1. ordered Hf₀.₅Zr₀.₅O₂ (Pc), defect pair of a substitutional C impurity at the O site and a substitutional Sc impurity at the Hf site, polar orthorhombic phase, Hf and Zr in alternate (001) planes, charge +2, spin 1/2, on the O site with 1 Hf and 2 Zr at a mean 2.11 Å, about C1 symmetry, nucleus: O with 1 C at 1.41 Å, 2 Zr at 2.19 to 2.35 Å and 1 Hf at 2.25 Å, 1.41 Å from the atom with the most spin: PBEsol on HSE06 geometries isotropic ¹⁷O hyperfine coupling a -3.31 MHz, axial ¹⁷O hyperfine coupling b (A∥ = a + 2b) -10.8 MHz, quadrupole coupling eQVzz/h of ¹⁷O -6.00 MHz, net spin on the atom (in its Voronoi cell) 0.067 electrons
2. CHOH on Ru(0001) with 1.9 chd nm⁻² preadsorbed, 1.59 nm² cell, chd: 1,3-cyclohexadiene: rev-vdW-DF2 (remark: an adsorbed state may be short-lived) shortest bond from adsorbate C to surface Ru 2.05 Å, shortest bond from adsorbate O to surface Ru 2.24 Å, C-H bond length within the adsorbate 1.10 Å, C-O bond length within the adsorbate 1.50 Å, O-H bond length within the adsorbate 0.98 Å
3. HfO2/SiO2 on Si(110), O atom (bonded to 1 H at 0.97 Å and 3 Hf at 2.19 to 2.37 Å; bonded to the added H; 1.1 Å into the amorphous HfO2 from the SiO2/HfO2 interface nearest the channel's lower face) at interstitial H (charge +1; 1.2 Å into the amorphous HfO2 from the SiO2/HfO2 interface nearest the channel's lower face) in a stack: HSE06 ΔSCF (remark: atoms' shifts narrowly missed their lab check; one small model of the interface; includes this model's interface dipole) core-level O 1s binding-energy shift (relative to the mean line inside the amorphous SiO2 on the channel's upper face without the defect) 1.10 eV
4. MoP (P-6m2), Y migration by the vacancy mechanism, on Mo's site, paired with a vacancy of Mo: optB86b-vdW on r2SCAN geometries (remark: the same calculation in r2SCAN missed its lab check; a structure wasn't relaxed in its final electronic state) activation energy of diffusion at a fixed vacancy concentration 3.75 eV
5. hydroxylated rutile SnO₂(110) with 4.7 terminal OH and 4.7 μ-OH per nm², reaction O-H* + SnMe(NMe2)3 → O-Sn(NMe2)3* + CH4 (first ligand exchange), periodic surface cell, 1.29 nm²: rev-vdW-DF2//r2SCAN+rVV10 (remark: r2SCAN+rVV10 missed its lab check on barriers; a barrierless path may exist; a lower path may exist; sensitive to the slab's thickness) transition-state energy (relative to the separated reactants) 0.48 eV
6. added boron atom in amorphous Ti₄₂Si₈N₅₀, in one cell, at the most stable site, with nearby atoms N 1.43, N 1.46, Si 2.06, Ti 2.39, Ti 2.76 Å away, without zero-point energy: PBEsol on rescaled r2SCAN geometries (remark: not checked against measurements; a most stable site has a host atom moved to another place, and a lower one may have been missed; a learned potential made the glass) solution energy at the most stable site (per atom, from α-rhombohedral B) -0.81 eV
7. clean m-HfO₂(001), Cl atom (bonded to Hf) of intact adsorbed HfCl4, adsorbed at a surface density of 0.95 × 10¹⁴ per cm²: r2SCAN ΔSCF on r2SCAN+rVV10 geometries (remark: not checked against measurements; the surface is metastable, as it has a lower form; partly dissociated, with a bond stretched by over 18%; a bond of the surface opens) core-level Cl 2p3/2 binding-energy shift (relative to Cl bonded to Hf in gaseous HfCl4) -2.38 eV, initial-state part of the Cl 2p3/2 shift (relative to Cl bonded to Hf in gaseous HfCl4) -1.31 eV, final-state (screening) part of the Cl 2p3/2 shift (relative to Cl bonded to Hf in gaseous HfCl4) -1.07 eV
8. amorphous GeS₂ network, reaction S-S + CH3OH → S-OCH3 + H-S of one molecule with one S-S bond, d(S–S) = 2.06 Å, site selected for a low-lying TS, attacked S (1 S + 1 Ge), leaving S (1 S + 1 Ge, at 100° to the bond): PBE0-D3(BJ) on r2SCAN+rVV10 geometries (remark: barely checked against measurements; a learned potential made the glass; other bonds change too; probably about 0.2 eV too low, to judge by coupled cluster on molecules; the highest of 2 saddles; a higher saddle may lie on the way) transition-state energy (relative to the free gas and the empty glass) 2.32 eV, activation barrier (from the molecule's lowest state beside the bond) 2.92 eV
9. O-vacancy defect near the HfO₂(100) (orthorhombic)/SiO₂ (amorphous) interface, 4.6 Å from interface 2 in a-SiO₂, coordinated by 2 Si: TASK (remark: one site in one model; shallow levels aren't counted) stable charge with the Fermi level at the VBM of orthorhombic HfO2 2 e, stable charge with the Fermi level at the CBM of orthorhombic HfO2 0.00 e
10. bare AlN(10-10), O atom (in C5H2F5O2; bonded to C, and to Al of the surface; accepting an H bond from O) of reacted hexafluoroacetylacetone (enol) (split into C5H2F5O2 (on Al and N) and F (on Al)), coverage 1.08 per nm²: PBEsol ΔSCF on r2SCAN+rVV10 geometries (remark: not checked against measurements; other products may be lower) core-level O 1s binding-energy shift (relative to O bonded to C in gaseous Hhfac) -1.98 eV
11. Ga-Zn-O in the amorphous phase (Ga:Zn at. ratio 1:2), Zn atom (bonded to 3 O; to 4 O without the defect; 3.92 Å from the defect) at interstitial H (charge -1; as a hydroxyl; nearest metals Zn at 2.4 Å, Zn at 2.4 Å, Zn at 2.7 Å, Zn at 2.9 Å and Ga at 3.3 Å): HSE06 on r2SCAN geometries (remark: such values missed their lab check; a learned potential made the glass; metals trap two of the electrons, and in HSE06 such forms are almost never as stable as charge +1; includes a lasting rearrangement of the glass) quadrupole coupling C_Q of ⁶⁷Zn 34.6 MHz
12. clean Ag(111) single-crystal surface, ordered monolayer of the sulfonic acid C6H6O3S (R-SO3H → RSO3* + ½ H2, R = phenyl), molecular coverage 3.47 nm⁻², 1 per periodic cell: optB88-vdW on rev-vdW-DF2 geometries (remark: not checked against measurements) reaction energy per molecule (from the uncoated surface and the gas, negative if favourable) -1.26 eV
13. hydroxylated α-cristobalite SiO₂(101) with 4.9 single silanols per nm², reaction Hf-O-H* + ZrCl4 → Hf-O-ZrCl3* + HCl (next cycle's ligand exchange; following O-H* + HfCl4 → O-HfCl3* + HCl and then O-HfCl3* + H2O → O-HfCl2(OH)* + HCl and then O-HfCl2(OH)* + H2O → O-HfCl(OH)2* + HCl and then O-HfCl(OH)2* + H2O → O-Hf(OH)3* + HCl; the grafted Hf is bonded to one O and one OH of the surface), periodic surface cell, 1.63 nm²: transition-state theory on HSE06-D3(BJ)//r2SCAN+rVV10 (remark: r2SCAN+rVV10 missed its lab check on barriers; a lower path may exist; the products lie above the transition state) log10 of the rate constant of crossing the barrier in s⁻¹ (from the adsorbed state, 100 °C) -1.9, log10 of the rate constant of crossing the barrier in s⁻¹ (from the adsorbed state, 200 °C) 1.2, log10 of the rate constant of crossing the barrier in s⁻¹ (from the adsorbed state, 300 °C) 3.2, log10 of the rate constant of crossing the barrier in s⁻¹ (from the adsorbed state, 400 °C) 4.6
14. polar Pca2₁ phase of ZrO₂ with 6.25 cat.% Ga and compensating vacancies on 1.56% of O sites, (111)-oriented film at 0% epitaxial strain, biaxial, one Zr₃₀Ga₂O₆₃ special quasirandom structure, uniform switching in which polar layers become spacers and vice versa: r2SCAN+rVV10 volume per cation site (at the transition state) 33.94 Å³, calculated band gap (at the transition state) 4.07 eV
15. iodine loss from adsorbed MoO₂I (MoO₂I* → MoO₂* + I*) on the Mo/Si-terminated (110) slab of tetragonal MoSi₂: RPBE//rev-vdW-DF2 (remark: this method puts whole depositions too far uphill) reaction energy (each species adsorbed separately) 0.13 eV
16. a-In–Ga–Zn–O with cation ratio In:Ga:Zn = 5:1:3, O atom (bonded to 1 In and 3 Zn; to 2 In and 2 Zn without the defect; 3.30 Å from the defect) at an O vacancy with one H 2.5 Å away (charge -1; as H on metal; the missing O was bonded to 2 In, 1 Ga and 1 Zn; the metals nearest to the vacant site are In at 1.8 Å, In at 1.9 Å, In at 2.7 Å, In at 3.3 Å and Ga at 3.6 Å): r²SCAN (remark: such values missed their lab check; a learned potential made the glass; it may ionize in a larger cell; metals trap two of the electrons, and in HSE06 such forms are almost never as stable as charge +1) quadrupole coupling C_Q of ¹⁷O -2.17 MHz, field-gradient asymmetry η 0.25